Calculated properties

At the HSE06 level, the He_i (q = 0) defect in Ag2 Cu1 (P4/mmm, tetragonal) (simulation box of 24 atoms) shows a density of states within about 0.4 eV of the Fermi energy of 0.205 states/eV per atom.
At the LDA level, Co1 V15 (Cmmm, orthorhombic) shows a density of states within about 0.4 eV of the Fermi energy of 1.455 states/eV per atom.
According to PBEsol, Mn substituting for Fe in Fe2PtPdSi2 (P4mm) (1 in 8) has a density of states within about 0.4 eV of the Fermi energy of 0.655 states/eV per atom, a spin polarisation of the electronic states near the Fermi level of -57.07 %, a cell spin magnetic moment of 14.35 Bohr magnetons and a largest on-site spin moment of 2.367 Bohr magnetons.
According to r2SCAN, Ge4 La3 Pt2 (C2/m, monoclinic) has a density of states within about 0.4 eV of the Fermi energy of 0.474 states/eV per atom.
According to LDA, the Zn_Pt (q = 0) defect in Pt2 Sc1 Zn3 (P6/mmm, hexagonal) (simulation box of 36 atoms) has a density of states within about 0.4 eV of the Fermi energy of 0.491 states/eV per atom.
At the PBEsol level, TaPt (Pmma) shows a density of states within about 0.4 eV of the Fermi energy of 0.543 states/eV per atom.
According to LDA, the Pb_Al defect in Al2 La1 Y1 (Fm-3m, cubic) (on 1 of 16 sublattice sites) has a density of states within about 0.4 eV of the Fermi energy of 0.497 states/eV per atom.
At the r²SCAN+SOC level, the In_Sn defect (next to 3 Ge and 1 Sn) in Ge3 Si2 Sn3 (Pm, monoclinic) (on 1 of 12 sublattice sites) shows a density of states within about 0.4 eV of the Fermi energy of 0.129 states/eV per atom.
According to PBEsol, the Co_Hf (q = 0) defect (next to 12 Co, 1 Fe and 3 Hf) in Co8 Fe1 Hf3 (R3m, rhombohedral) (simulation box of 36 atoms) has a density of states within about 0.4 eV of the Fermi energy of 1.286 states/eV per atom, a spin polarisation of the electronic states near the Fermi level of -44.70 %, a cell spin magnetic moment of 32.85 Bohr magnetons and a largest on-site spin moment of 2.737 Bohr magnetons.
According to PBEsol, Cs substituting for Ba in Ba2HfTaO6 (Fm-3m) (1 in 8) has a density of states within about 0.4 eV of the Fermi energy of 0.164 states/eV per atom.
At the HSE06 level, the V_Ni (q = 0) defect (site 2 of 2) in Nb1 Ni2 (P6_3/mmc, hexagonal) (simulation box of 36 atoms) shows a density of states within about 0.4 eV of the Fermi energy of 0.976 states/eV per atom.
According to vdW-DF-C09, S1 Sn3 Zr5 (P6_3/mcm, hexagonal) has a density of states within about 0.4 eV of the Fermi energy of 0.517 states/eV per atom.
At the r2SCAN level, the Cd_Al defect in Al1 Au1 (P-31m, trigonal) (on 1 of 18 sublattice sites) shows a density of states within about 0.4 eV of the Fermi energy of 0.212 states/eV per atom.
According to rVV10, the As_S defect (site 2 of 8) in Hf4 S8 Te2 Zr1 (P3m1, trigonal) (on 1 of 24 sublattice sites) has a density of states within about 0.4 eV of the Fermi energy of 0.247 states/eV per atom.
At the r²SCAN+SOC level, the V_Hg (q = 0) defect in Hg1 S3 Sn2 (I4/mmm, tetragonal) (simulation box of 30 atoms) shows a density of states within about 0.4 eV of the Fermi energy of 0.232 states/eV per atom.
According to HSE12, the Zn_Mg defect in Mg3 Sr4 (Cmmm, orthorhombic) (on 1 of 12 sublattice sites) has a density of states within about 0.4 eV of the Fermi energy of 0.820 states/eV per atom.
According to r2SCAN, As3 La1 P3 Y5 (Cm, monoclinic) has a density of states within about 0.4 eV of the Fermi energy of 0.085 states/eV per atom and a mixing energy relative to LaY5As6 and LaY5P6 in the C2/m structure of 4.637 meV per atom.
According to HSE06, the P_Ni (q = 0) defect (12-fold site) in Fe1 Ni3 P2 (C2/c, monoclinic) (simulation box of 24 atoms) has a density of states within about 0.4 eV of the Fermi energy of 0.318 states/eV per atom.
According to LDA, the V_Ti (q = 0) defect (site 3 of 4) in Te5 Ti3 (P-1, triclinic) (simulation box of 32 atoms) has a density of states within about 0.4 eV of the Fermi energy of 0.701 states/eV per atom.
According to HSE12s, paramontroseite VO2 (Pnma, orthorhombic) has a density of states within about 0.4 eV of the Fermi energy of 0.000 states/eV per atom and a largest on-site spin moment of 0.885 Bohr magnetons.
At the PBEsol level, Au substituting for Ni in Ag3Cu2NiSn2 (P-4m2) (1 in 4) shows a density of states within about 0.4 eV of the Fermi energy of 0.326 states/eV per atom.
At the HSE06 level, Al10 Cu1 Mo4 Ni1 (Pmmm, orthorhombic) shows a density of states within about 0.4 eV of the Fermi energy of 0.260 states/eV per atom.
At the HSEsol level, the O_i (q = 0) defect in Bi1 Sc1 Se1 (P4/nmm, tetragonal) (simulation box of 24 atoms) shows a density of states within about 0.4 eV of the Fermi energy of 0.306 states/eV per atom.
According to r2SCAN, the Zr_Ti defect in Pd1 Si1 Ti1 (P-62m, hexagonal) (on 1 of 9 sublattice sites) has a density of states within about 0.4 eV of the Fermi energy of 0.563 states/eV per atom.